First-principles data

| Crystal | Symmetry | Case | Theory | Remark | Result |
|---|---|---|---|---|---|
| OH-terminated α-cristobalite SiO2(101), 4.9 single SiOH/nm² | - | reaction O-Hf(C5H5)(NMe2)2* + H2S → O-Hf(C5H5)(NMe2)(SH)* + HNMe2 (co-reactant's ligand exchange; following O-H* + HfCp(NMe2)3 → O-Hf(C5H5)(NMe2)2* + HNMe2; the grafted Hf is bonded to one O of the surface), periodic surface cell, 1.63 nm² | HSE06-D3(BJ)//r2SCAN+rVV10 | not checked against measurements | adsorption energy before reaction (negative if bound) -0.50 eV; reaction energy (from the separated reactants to the separated products) -0.32 eV; reaction energy (from the separated reactants to the separated products, at the best site found) -0.52 eV; reaction energy (from the separated reactants to the adsorbed products, before desorption) -0.69 eV; desorption energy of the gaseous product 0.37 eV |
| amorphous oxide of In and Zn in the atomic ratio 2:1 | - | O atom (bonded to 4 In; 3.82 Å from the defect) at an O vacancy (charge +2; the missing O was bonded to 3 In; nearest metals In at 2.2 Å, In at 2.2 Å, In at 2.8 Å, In at 3.3 Å and In at 3.6 Å) | LAK on r2SCAN geometries | such values missed their lab check; a learned potential made the glass; includes a lasting rearrangement of the glass | quadrupole coupling C_Q of ¹⁷O 2.66 MHz |
| the gas-phase reaction TeH(NEtMe) → TeH(NHMe) + C2H4 | - | - | r2SCAN-D4//PBE0-D3(BJ) | not checked against measurements | reaction enthalpy at 298 K 85.8 kJ/mol |
| β-silicon nitride | P6_3/m | Sb-on-Si substitution, charge 0, spin 1/2, about Cs symmetry, nucleus: N with 2 Si at 1.70 to 1.71 Å and 1 Sb at 1.99 Å, 1.99 Å from the atom with the most spin | DFT-HSE06 | this charge is never the stable one | isotropic ¹⁴N hyperfine coupling a 30.0 MHz; axial ¹⁴N hyperfine coupling b (A∥ = a + 2b) 3.77 MHz; quadrupole coupling eQVzz/h of ¹⁴N -2.66 MHz; field-gradient asymmetry η 0.52; net spin on the atom (in its Voronoi cell) 0.070 electrons; net s spin on the atom (in its PAW sphere) 0.010 electrons |
| Zr9Ni11 | I4/m | r2SCAN structure | DFT-PBEsol | - | product ρλ of resistivity and mean free path (constant mean free path, along a) 23.2 ×10⁻¹⁶ Ω m²; product ρλ of resistivity and mean free path (constant mean free path, along c) 26.6 ×10⁻¹⁶ Ω m²; product ρλ of resistivity and mean free path (constant mean free path, from the conductivity's mean over directions) 24.3 ×10⁻¹⁶ Ω m² |
| 2H-WSe2 | P63/mmc | P on Se's site next to interstitial H, 2H polytype, at the measured lattice, charge 0, C3v symmetry | DFT-r2SCAN | - | bond length P-H (at the defect) 1.407 Å; net spin moment 0 μB |
| unsupported (001) nanosheet comprising 6 cationic layers of orthorhombic Pca21-HfO2 | - | polar axis c, 1×2 cell, with 2 × (OH⁻ added on the positive face and H⁺ added on the negative face), doped with 1 Al for Hf and 1 F for O per 52 Å² cell, dopants in the outermost cation layer at the polarization's negative face | r2SCAN+rVV10 | not checked against measurements | solution energy (taking up corundum and HF and giving off monoclinic HfO2 and H2O) -1.660 eV per Al |
| amorphous Ta2O5 with 4.7 OH per 100 Å² of surface | - | reaction O-[C5H13O2Si]* + HfCl4 → O-HfCl3* + [C5H13O2Si]Cl at a full inhibitor layer of trimethoxy(propyl)silane (bound by Si(nPr)(OMe)3 + H* → SiC5H13O2* + CH4O; 1.6 per nm²), less one molecule per cell,, 1.27 nm² supercell, gas pressure 10 Pa | transition-state theory on r2SCAN+rVV10 | not checked against measurements; one patch of a glass that a learned potential made; the slab has a lower form; with estimated vibrations | log10 of the net rate per site in s⁻¹, ignoring competing reactions (150 °C) -16.1; log10 of the net rate per site in s⁻¹, ignoring competing reactions (250 °C) -10.5; log10 of the net rate per site in s⁻¹, ignoring competing reactions (350 °C) -6.9 |
| F-atom loss on electron ionization of gaseous CF3CN (products: CF2CN⁺ + F + 2 e⁻) | - | parent molecule: trifluoroacetonitrile | PBE0-D3(BJ)//ωB97X-D3(BJ) | - | thermochemical threshold energy at 0 K 14.39 eV |
| cubic tungsten (W) | Im-3m | random substitution of tungsten by silicon, concentration of 3.0 per 100 host sites | DFT-PBEsol | - | density 19.3 g/cm³; volume change from the perfect crystal with as many sites (uncertain by 0.5 points or more) -0.6 % |
| gaseous IrCl(OH)⁺ | - | singlet, cation of: chloro(hydroxo)iridium | ωB97X-D3(BJ) | a ground state's spin is unsure | zero-point energy 0.388 eV |
| O3 on a hydroxylated hexagonal La2O3(0001) slab with 10.0 surface OH per nm² | - | associative (non-dissociative) adsorption at 0.83 nm⁻² | r2SCAN+rVV10 | one of several forms of this termination; the surface is metastable, as it has a lower form | net Bader charge on the adsorbate -0.88 e; vacuum level shift on adsorption 0.64 eV; magnitude of the adsorbate's Hirshfeld spin moment 0.96 μB |
| the gas-phase dissociative ionization e⁻ + ScHCl2 → ScHCl⁺ + Cl + 2 e⁻ | - | - | ωB97M-V//ωB97X-D3(BJ) | not checked against measurements | thermochemical threshold energy at 0 K 12.11 eV |
| wurtzite AlN co-doped with Zn (8.33% of cation sites) and Si (8.33% of cation sites) | - | cell and ions relaxed to zero stress, single Al40Zn4Si4N48 SQS cell | DFT-PBEsol | the same calculation in r2SCAN+rVV10 missed its lab check | optical permittivity perpendicular to c 4.70; optical permittivity along c 4.96 |
| Mo(110) surface carrying 10.7 adsorbed chlorine atoms per nm², with no termination before adsorption | - | reaction HCl(g) → Cl(surface) + 1/2 H2(g), 0.84 nm^2 surface supercell | RPBE//r2SCAN+rVV10 | r2SCAN+rVV10 missed its lab check | mean reaction energy (from zero up to this coverage) -1.02 eV |
| gaseous Sn(CH2tBu)Cl3 | - | name: trichloro(neopentyl)tin | ωB97M-V//ωB97X-D3(BJ) | not checked against measurements; the ion is at best metastable | adiabatic ionization energy 9.67 eV |
| 4H-silicon carbide | P6_3mc | Sb-on-C substitution, 4H polytype, hexagonal (h) C site, neutral, 1 unpaired electron, 1e20 defects/cm³, 300 K, relaxation-time approximation | PBEsol (partly with r2SCAN force constants) + T-matrix and Boltzmann transport | the same calculation in r2SCAN missed its lab check; leaves out scattering by the defect's spin or reorientation; from a small supercell, whose images affect the defect strongly; sensitive to a small gap between the defect's levels | phonon frequency (below which 50% of the heat is carried) 5.4 THz; phonon mean free path (below which 50% of the heat is carried) 130 nm |
| amorphous InGaZnO_x (In/Ga/Zn molar ratio 5/1/3) | - | Zn atom (bonded to 4 O; 3.98 Å from the defect) at an O vacancy holding two H (charge +2; as one H on metal and a hydroxyl; the missing O was bonded to 3 In and 1 Zn; nearest metals In at 2.0 Å, In at 2.5 Å, In at 2.6 Å, Zn at 2.6 Å and In at 3.6 Å) | HSE06 on r2SCAN geometries | such values missed their lab check; a learned potential made the glass | quadrupole coupling C_Q of ⁶⁷Zn 18.7 MHz |
| Y3NiAl3Ge2 | P-62m | r2SCAN structure | LAK + Boltzmann transport with a constant mean free path | the same calculation in r2SCAN missed its lab check; a component's sign depends on the scattering that is assumed | ordinary weak-field Hall coefficient at 295 K (negative if electron-like) (field along a) 0.466 ×10⁻¹⁰ m³/C; ordinary weak-field Hall coefficient at 295 K (negative if electron-like) (field along c) -0.692 ×10⁻¹⁰ m³/C; ordinary weak-field Hall coefficient at 295 K (negative if electron-like) (averaged over directions) 0.080 ×10⁻¹⁰ m³/C |
| short-circuited Pt(111)/wurtzite Al0.67Sc0.33N(0001)/Pt(111) capacitor | - | 8 cation planes thick, ordered alloy with zigzag chains of the rarer cation, fcc Pt strained to fit the film, abrupt single-domain model, with 1/3 N removed for each outermost cation at its top interface, polarized toward the top interface | TASK on r2SCAN+rVV10 geometries | not checked against measurements | shift of the top interface's electron barrier from the stoichiometric interface's -2.12 eV |
| reaction Ru(cymene)* + O* → Ru(cyclo[C(C(CH3)2)CHCHC(CH3)CHCH])* + OH* on Ru(10-11) | - | cymene: p-cymene | rev-vdW-DF2 | this method missed its lab check; the barrier may be too low, as DFT didn't follow the whole path | activation barrier from the separately adsorbed reactants 1.47 eV |
| polar orthorhombic (Pca21) HfO2 with Mn on 3.12% of the cation sites and compensating vacancies on 1.56% of the O sites | - | stress-free, one quasi-random Hf31MnO63 cell, single domain, axis 1 the long one and 3 along the polarization as counted from fluorite | DFT-HSE06 | not checked against measurements | elastic constant C44 92 GPa; elastic constant C55 83 GPa; elastic constant C66 124 GPa |
| fluorine adatom on GaAs(110) functionalized with one OH group at each top-layer gallium and one hydrogen atom at each top-layer arsenic | - | coverage of 0.74 × 10¹⁴ cm⁻² | r2SCAN+rVV10 | not checked against measurements; a self-trapped state could be lower; the gap nearly closes, so it's sensitive to the cell and method; the surface is metastable, as it has a lower form; at best metastable, as a reacted form is lower in r2SCAN+rVV10; a bond of the surface opens | adsorption energy (negative if bound) -3.05 eV; adsorption energy (against half a free F2 molecule) -2.19 eV |
| molecular O2 trapped interstitially in an amorphous In/Ga/Zn oxide, In:Ga:Zn = 3:1:1 | - | relative to O2 gas with EF at the conduction band minimum, for a void-adjacent site whose q = 0 configuration is triplet O2 with neither O metal-bound | DFT-HSE06 | a learned potential made the glass; not checked against measurements, and a related check on crystals missed; without dispersion; one site in one model | formation energy (charge 0) 0.90 eV; formation energy (charge -1) 1.09 eV; formation energy (charge -2) 0.92 eV |
| LaPdSn2 | Cmcm | r2SCAN structure, axes a < c < b | LAK | - | mean Fermi velocity 6.74 ×10⁵ m/s |
| hydroxyl-terminated alpha-Al2O3 (0001) (15.3 bridging OH per nm²) at a HCl coverage of 5.8 per nm² | - | 1.37 nm^2 surface supercell | r2SCAN+rVV10 | - | mean Bader charge (added Cl held by hydrogen bonds alone) -0.66 e |
| Si–O bond scission by water in the aqueous phase for silicon oxynitride modeled as the SiF3-OSi(NH2)3 cluster | - | in neat water with 3 additional explicit waters, associative route | ωB97M-V/C-PCM//B3LYP-D4 | this method missed its lab check; the change with temperature is unreliable; a lower path may exist | log10 of the Eyring rate per bond in s⁻¹ (80 °C, in pure water) 4.5; log10 of the Eyring rate per bond in s⁻¹ (160 °C, in pure water) 5.4 |
| adsorbed Ti(HF)(NH)F2 on N/Ti-terminated TiN(100) | - | - | rev-vdW-DF2 | some starts fell apart, so it may be short-lived | net Bader charge on the adsorbate -0.61 e; work function change on adsorption (one adsorbate per 1.07 nm²) 0.22 eV; highest harmonic wavenumber of the adsorbate 3438 cm-1 |
| N vacancy near the interface of Si3N4 on polar GaN surfaces | - | d = 1.4 Å from interface 1 into GaN, (0001) Ga-face of GaN abutting Si3N4, NN: 4 Ga | DFT-HSE06 | one site in one model; a metastable level; this method missed its lab check | transition level above valence band of amorphous Si3N4 (+2/+1) -0.18 eV; transition level below conduction band of amorphous Si3N4 (+2/+1) 4.62 eV |
| RhAl (CsCl prototype), Σ3 (111)[1-10] symmetric tilt grain boundary, Ni on Rh site | - | one solute per 0.61 nm² of boundary area | DFT-PBEsol | not checked against measurements | segregation energy from a substitutional site in bulk RhAl (negative if bound) (most stable site) -0.18 eV |
| Al(N(CH3)2)F2* on Al/Ir-terminated IrAl(110) | - | - | RPBE//rev-vdW-DF2 | the same calculation in rev-vdW-DF2 missed its lab check on binding energies | harmonic free energy of adsorption at 10 Pa (200 °C) -0.02 eV; harmonic free energy of adsorption at 10 Pa (300 °C) 0.28 eV; harmonic free energy of adsorption at 10 Pa (400 °C) 0.56 eV |
| isolated system of one neutral magnesium atom and one neutral antimony atom | - | classical trajectories on the repulsive branch of the lowest potential curve found, at the stated c.m. energy | scalar-relativistic LDA | not checked against measurements; the basis may hold a barely bound electron too tightly | momentum-transfer cross section (at 3000 eV) 0.535 Å² |